{"compound": "Mg₂Ta₂IBr₇", "space_group": "Cm, #8", "method": "DFT (r2SCAN)", "DOS within ~0.4 eV of EF [states/eV per atom]": 0.407}
{"compound": "zirconium titanium nitride ZrTi₂N₃", "space_group": "P4/mmm, #123", "method": "DFT (r2SCAN)", "DOS within ~0.4 eV of EF [states/eV per atom]": 0.398}
{"compound": "intermetallic TaCo₂Al₂", "space_group": "Fmmm, #69", "method": "DFT (PBEsol)", "DOS within ~0.4 eV of EF [states/eV per atom]": 0.785, "spin polarization P close to the Fermi level [%]": -42.42, "max. Γ phonon freq. (computed cell) [cm⁻¹]": 357.0, "maximum atom-resolved spin moment [μ_B]": 1.381}
{"compound": "scandium cobalt aluminum silicide Sc₃CoAl₃Si₂", "space_group": "P6̄2m, #189", "method": "TM", "DOS within ~0.4 eV of EF [states/eV per atom]": 0.343}
{"compound": "intermetallic Pd₂PtSn₄", "space_group": "C2/m, #12", "method": "hybrid DFT (HSE06)", "DOS within ~0.4 eV of EF [states/eV per atom]": 0.298, "energy of mixing ΔE_mix (reference states: Pd₃Sn₄ and Pt₃Sn₄, both in space group C2/m) [meV atom⁻¹]": -22.97}
{"compound": "zinc mercury telluride ZnHg₂Te₃", "space_group": "I2₁2₁2₁, #24", "method": "rVV10", "DOS within ~0.4 eV of EF [states/eV per atom]": 0.083}
{"compound": "Pb₂SiC₃", "space_group": "P3m1, #156", "method": "rev-vdW-DF2", "DOS within ~0.4 eV of EF [states/eV per atom]": 0.143}
{"compound": "intermetallic PdAl", "space_group": "R3̄m, #166", "method": "hybrid DFT (HSE06)", "DOS within ~0.4 eV of EF [states/eV per atom]": 0.266, "max. Γ phonon freq. (computed cell) [cm⁻¹]": 271.8}